Calculated properties

HSE run on CuSnP2 in I-42d finished: calculated Eg = 0.00 eV
HSE run on CoGe2MgO6 in P-1, no. 2 finished: calculated Eg = 3.27 eV
HSE run on Ba2LaO6Sb in Pn-3, no. 201 finished: calculated Eg = 5.81 eV
r²SCAN run on BaIr2Si2 in I4/mmm, no. 139 finished: calculated Eg = 0.00 eV
HSE run on C22H24N2NiO8 in P-1, no. 2 finished: calculated Eg = 3.03 eV
r²SCAN run on Pd2Sc5 in Cccm, no. 66 finished: calculated Eg = 0.00 eV
HSE run on Mg30MnO32Sr in P4/mmm, no. 123 finished: calculated Eg = 4.18 eV
HSE run on BaC2O4·2H2O in P21/c, no. 14 finished: calculated Eg = 5.09 eV
r²SCAN run on Hf2MgPd3 in P4/mmm, no. 123 finished: calculated Eg = 0.00 eV
HSE run on CsF7Pu2 in Cmmm, no. 65 finished: calculated Eg = 3.89 eV
r2SCAN+U+rVV10 run on RbCeCo2Cl8 in R-3 finished: calculated Eg = 1.21 eV
HSE run on Fr2H2Se in C2/c, no. 15 finished: calculated Eg = 3.20 eV
r2SCAN+rVV10 run on C11H14N4O5 in P-1, no. 2 finished: calculated Eg = 3.45 eV
HSE run on F2Ga in C2/c, no. 15 finished: calculated Eg = 3.67 eV
HSE run on Ba3Bi2 in P-3m1, no. 164 finished: calculated Eg = 0.59 eV
HSE run on Rb2Th(SH)2S2 in C2/m finished: calculated Eg = 3.44 eV
r²SCAN run on Ge4Nb3Zr2 in P21/c, no. 14 finished: calculated Eg = 0.00 eV
HSE run on Ag9NO11Si2 in P1, no. 1 finished: calculated Eg = 1.51 eV
HSE run on quadruple perovskite Mn7NaO12 in Im-3, no. 204 finished: calculated Eg = 0.00 eV
HSE run on Li4PaU3S8 in R-3m finished: calculated Eg = 0.00 eV
HSE run on Li2PbPd2Sc2Sn in P-4m2, no. 115 finished: calculated Eg = 0.52 eV
GW (G0W0 from r2SCAN) run on Cd2Hg2MgTe5 in I-4m2, no. 119 finished: calculated Eg = 1.18 eV
HSE run on F2HOP in Pbca, no. 61 finished: calculated Eg = 8.99 eV
HSE run on C22H32N12O10Zn in P-1, no. 2 finished: calculated Eg = 3.82 eV
r²SCAN run on GeSc2Se in Pmmn, no. 59 finished: calculated Eg = 0.00 eV
HSE run on BeCu2Se4Si in I-42m, no. 121 finished: calculated Eg = 1.71 eV
r2SCAN+rVV10 run on ClI3Ru in Cmcm, no. 63 finished: calculated Eg = 0.22 eV
HSE run on La4SnAs2Te in P2/m finished: calculated Eg = 0.00 eV
r²SCAN run on Cu3Fe in P-6m2, no. 187 finished: calculated Eg = 0.00 eV
HSE run on Bi2FeO8Pd3 in P-1, no. 2 finished: calculated Eg = 0.00 eV
HSE run on Br8Pu3Tl in R-3m, no. 166 finished: calculated Eg = 0.00 eV
HSE run on Cl6KRb in P2/m, no. 10 finished: calculated Eg = 3.70 eV